Calculated properties

crystal & symmetry & case & theory & remark & result \\
\hline
t-ZrO$_2$ (110) slab in vacuum (P42/nmc, 4 cation layers) & - & indexed on a 3.6 × 3.6 × 5.2 Å cell, with 2 × (O replaced by 2 F) on each face per 26 Å² cell & r²SCAN+rVV10 & not checked against measurements; the film left that phase as it relaxed, and what it became depends on the search & Δd_1,2/d$_{bulk}$ (cation layers counted from the surface, average of both surfaces) 11.5 %; Δd_2,3/d$_{bulk}$ (cation layers counted from the surface, average of both surfaces) -7.6 % \\
gas-phase dissociation Ta(NtBu)(NEtMe)3 → Ta(NtBu)(NEtMe)2 + NEtMe & - & - & PBE0-D3(BJ)//ωB97X-D3(BJ) & not checked against measurements & bond strength (BDE, 0 K) 3.88 eV \\
clean W(110) & - & reaction Hf(NMe2)4 → Hf(NMe2)3* + NMe2* (Hf(NMe2)4 = tetrakis(dimethylamido)hafnium) at a full inhibitor layer of hexamethyldisilazane (bound by SiMe3(NHSiMe3) → Si2C6H18N* + ½ H2; 2.0 per nm²), 1.48 nm² cell, gas at 10 Pa & transition-state theory on optB88-vdW//r²SCAN+rVV10 & not checked against measurements; from a constrained structure, not a true saddle; the inhibitors move aside, over an unknown barrier; with estimated vibrations & log10[k(250 °C)/s⁻¹] for the adsorbed precursor state reacting -23.6 \\
cyclic C(CC)CCC(CH)CHCH adsorbed on the Ru(10-15) surface & - & - & rev-vdW-DF2 & this method missed its lab check & E$_f$ (vs. CH$_4$(g), H$_2$(g)) 8.96 eV \\
gaseous TeMe(NEtMe) & - & - & PBE0-D3(BJ) & - & central-atom-to-ligand Te-C distance 2.145 Å; central-atom-to-ligand Te-N distance 2.025 Å; q(Te) of the central atom, IAO 0.44 e; Bader charge of the central Te atom 0.67 e \\
the gas-phase ion-pair formation e⁻ + TiF(OH) → Ti(OH)⁺ + F⁻ + e⁻ & - & - & CCSD(T)//ωB97X-D3(BJ) & not checked against measurements & thermodynamic threshold (T = 0 K) 9.91 eV \\
gas-phase ion-pair formation e⁻ + TeMe(SMe) → Te(SMe)⁻ + CH3⁺ + e⁻ & - & - & CCSD(T)//ωB97X-D3(BJ) & not checked against measurements & thermodynamic threshold (T = 0 K) 9.98 eV \\
clean Mo(110) & - & reaction Et* → CH2=CH2* + H* (ligand's decomposition on a metal; following C2H6 → Et* + H), 1.12 nm² cell & r²SCAN+rVV10 & not checked against measurements & reaction energy -0.06 eV; reaction energy for forming the product at the most favourable site found -0.64 eV \\
peroxide O-O dimer (self-trapped holes, defect charge +2) in amorphous Ga-Zn-O (1:2 Ga:Zn) & - & on atoms within a few Å of an O site at the top of the valence band, originally bonded to Ga at 1.82 Å, Zn at 1.90 Å, Zn at 1.92 Å, Fermi level at the conduction band minimum, against the perfect film & DD-PBE0 & a learned potential made the glass; not checked against measurements, and a related check on crystals missed; one site in one model & formation energy in charge state +2 4.87 eV \\
diamond cubic Si & Fd-3m & As on Si's site next to interstitial F, charge +1, spin 1/2, about Cs symmetry, nucleus: Si with 4 Si at 2.32 to 2.35 Å, 2.32 Å from the atom with the most spin, mean of 2 alike & HSE06 & this charge is never the stable one; probably depends on the cell's size & Voronoi spin population of the atom 0.040 electrons; integrated s spin density inside the atomic PAW sphere 0.004 electrons; p-orbital spin population in the atom's PAW sphere 0.006 electrons; d-projected spin magnetization within the atom's PAW sphere 0.003 electrons \\
amorphous In-Ga-Zn oxide (In:Ga:Zn = 2:2:1) & - & In atom (bonded to 6 O; to 5 O without the defect; 3.72 Å from the defect) at interstitial H (charge -1; as H on metal; nearest metals In at 1.7 Å, Ga at 2.5 Å, Ga at 2.6 Å, Ga at 3.3 Å and Ga at 3.3 Å) & r2SCAN & not checked against measurements; a learned potential made the glass; the structure isn't a minimum in HSE06; usually not the lowest form at this charge; without the cell's charged background, about 0.2 eV higher per unit of positive charge; with the core hole its sign may differ & initial-state In 1s core-level shift (CLS) from the mean In binding energy in the defect-free film -0.34 eV; initial-state ΔBE(In 1s) vs. the same atom without the defect -0.24 eV \\
clean Cu(111) & - & tetrakis(dimethylamido)hafnium adsorbed on a full inhibitor layer of acetic acid (bound by AcOH → C2H3O2* + ½ H2; 6.7 per nm²), 1.48 nm² cell, gas at 10 Pa & transition-state theory on r²SCAN+rVV10 & not checked against measurements; with estimated vibrations & log10(equilibrium coverage) of the molecularly adsorbed species at 250 °C, as a fraction of sites and with reactions neglected -10.5 \\
a-InGaZnO (In:Ga:Zn = 4:1:1) & - & nearest metal to an H on metal at interstitial H (charge -1) & HSE06 ΔSCF on r²SCAN geometries & not checked against measurements; a learned potential made the glass; some sites aren't minima in HSE06; some sites include a lasting rearrangement of the glass; most sites probably have a lower form & 1-sigma scatter of the In 3d core-electron binding energy shift (ΔCEBE) across 11 sites where the atom concerned is indium 0.19 eV \\
one Li atom on free-standing monolayer 1T-HfSe2 with one Se vacancy in the upper face & - & where it lands from above & r²SCAN+rVV10 & - & net Bader charge of Li 0.91 e; minimum Li–Hf distance 3.33 Å \\
Sr2Pd3P3 & Immm & r2SCAN structure, axes a < b < c & LAK + Boltzmann transport with a constant relaxation time & the same calculation in r2SCAN missed its lab check on Hall coefficients for a constant mean free path; a component's sign depends on the scattering that is assumed; so anisotropic that a polycrystal's value can lie far from the mean & ordinary low-field Hall coefficient R$_H$ for B ∥ a at 295 K (negative for electrons) -3.03 ×10⁻¹⁰ m³/C; ordinary R$_H$ (B ∥ b, B → 0, 295 K) 6.44 ×10⁻¹⁰ m³/C; R$_H$ (ordinary, B → 0, B ∥ c, T = 295 K, negative if electron-like) 0.593 ×10⁻¹⁰ m³/C; low-field ordinary Hall constant at 295 K, averaged over field directions (positive if hole-like) 1.34 ×10⁻¹⁰ m³/C \\
process HF + Ge(OH)$_2$(SiH$_3$)$_2$ → GeF(OH)$_2$(SiH$_3$) + SiH$_4$ in the aqueous phase & - & undissociated molecules at 1 mol/L in pure water, no explicit solvent & ωB97M-V/SMD//B3LYP-D4 & checked against only a few measurements; the continuum hydrates HF too weakly & Δ$_r$G(25 °C) -73.9 kJ mol⁻¹; electronic reaction energy -66.2 kJ mol⁻¹ \\
structural model 2 of the Si(110)/SiO$_2$ interface & - & Si dangling bond (backed by three Si, a centre of the Pb family) near the interface, 2.2 Å into the Si from interface 2 & r2SCAN & one site in one model; one charge is only metastable; the same calculation in HSE06 failed its lab check & energy of the +1/0 charge transition level above the valence-band maximum of silicon -0.05 eV \\
OH-terminated amorphous SiO$_2$ (4.1 OH nm⁻²) & - & AlCl3 adsorbed, 1.45 nm² cell & r²SCAN+rVV10 & not checked against measurements; one patch of a glass that a learned potential made; the reference surface relaxed to a lower form; the slab has a lower form & adsorption energy for molecular (undissociated) adsorption, negative if favourable -1.88 eV \\
a-InGaZnO (In:Ga:Zn = 1:1:4) & - & Zn atom (neighbours O at 1.90, 1.94 and 2.04 Å; nearest metal Ga at 2.87 Å; 1.99 Å from the defect) at an O vacancy (charge +1; the missing O was bonded to 1 In, 1 Ga and 2 Zn; nearest metals Ga at 1.8 Å, Zn at 2.0 Å, In at 2.5 Å, Zn at 2.6 Å and Ga at 3.2 Å) & HSE06 on r²SCAN geometries & a learned potential made the glass; this form is never the stable one in HSE06 & local s spin magnetization inside the PAW sphere 0.017 electrons; p-orbital spin population in the atom's PAW sphere 0.032 electrons; local d spin magnetization in the PAW sphere 0.014 electrons \\
Ni$_5$Ga$_3$Sn$_2$ & No. 63 & r2SCAN structure, axes a < c < b & LAK & - & Fermi velocity averaged over the Fermi surface 5.66 ×10⁵ m/s \\
gaseous TaCl3(OMe) & - & name: trichloro(methoxo)tantalum & ωB97M-V//ωB97X-D3(BJ) & not checked against measurements & ionisation energy (vertical) 7.36 eV; AIE 6.50 eV; VEA 0.85 eV \\
a-In-Zn-O (cation ratio In:Zn = 1:1) & - & O atom (bonded to 2 In and 2 Zn; to 2 In and 1 Zn without the defect; 3.33 Å from the defect) at interstitial H (charge -1; as a hydroxyl; nearest metals Zn at 2.2 Å, Zn at 2.4 Å, In at 2.6 Å, In at 2.6 Å and In at 2.7 Å) & HSE06 on r²SCAN geometries & such values missed their lab check; a learned potential made the glass; metals trap two of the electrons, and in HSE06 such forms are almost never as stable as charge +1; includes a lasting rearrangement of the glass & nuclear quadrupole coupling constant C_Q of ¹⁷O -3.89 MHz \\
the gas-phase dissociation GaCl2(OPh)⁺ → GaCl2⁺ + OPh & - & - & ωB97M-V//ωB97X-D3(BJ) & not checked against measurements & E$_{diss}$ at 0 K 2.84 eV \\
the aqueous cleavage of the Ge-Si bond of GeH-Si at a corner of a ten-atom cage cut from silicon and capped with H, as on a (111) face, with Si elsewhere (a cluster model of SiGe) by OH⁻ & - & 3 further explicit waters, etchant at 1 mol/L, direct path with no adduct & ωB97M-V/SMD//B3LYP-D4 & this method missed its lab check; the change with temperature is unreliable; ωB97M-V's barriers for Ge and SiGe are far above those from measured etch rates & activation free energy at 80 °C (largest rise from the reactants or any earlier minimum) 138.4 kJ mol⁻¹; log₁₀(k$_{TST}$/s⁻¹) per bond (80 °C, [etchant] = 1 M) -7.6 \\